{"formula": "regular C-C bond with added S near the interface of SiO2 on the polar faces of 4H-SiC (model 4)", "case": "1.1 Å into the 4H-SiC from interface 1, the Si face, (0001), of 4H-SiC against SiO2", "xc": "r²SCAN", "remark": "one site in one model; not checked against measurements", "energy released on binding a free S atom, with the defect in charge state -1 both before and after [eV]": 1.58}
{"formula": "Zn-doped rock-salt CaO (2 Zn replacing Ca in 16 formula units)", "case": "one quasi-random cell, stress-free, space group Fmm2, pseudocubic axes a ≤ b ≤ c, single domain at 0 K and fixed strain", "xc": "GGA-PBEsol", "remark": "not checked against measurements; functionals disagree on whether it's polar; the cell is polar, so this may be a frozen ferroelectric's response", "large-signal εr (E ∥ a, ±1 MV/cm)": 40.2, "ΔPa at E = 1 MV/cm [μC cm⁻²]": 3.47, "energy stored per unit volume at 1 MV/cm in the a direction [J/cm³]": 1.64}